{"formula": "zinc interstitial in amorphous Zr2Al2O7", "case": "charge state 0, ground-state site in each structural model, averaged over models", "xc": "r²SCAN", "remark": "this method missed its lab check; a learned potential made the glass; charge or spin leaves the guest in some cells", "dNN of Zn [Å]": 1.95}
{"formula": "zinc interstitial in amorphous GeO2", "case": "charge state +2, ground-state site in each structural model, averaged over models", "xc": "r²SCAN", "remark": "this method missed its lab check; a learned potential made the glass", "dNN of Zn [Å]": 1.96}